With HSE06+D3, we obtain for cubic In3AlAs4 (space group P-43m) a calculated bandgap energy of 1.23 eV.
With r2SCAN, we obtain for Rb3NaPb4 (space group Cmcm) (elements: metals) a lowest energy change on exchanging the positions of two dissimilar atoms of 0.94 eV.
Calculations on triclinic Y7AlNb8O32 (space group P1) with r2SCANh yield a cell volume per atom of 12.1 Å3/atom.
Calculations on monoclinic Li5YS4 (space group P2/m) with r2SCAN yield a cell volume per atom of 17.4 Å3/atom.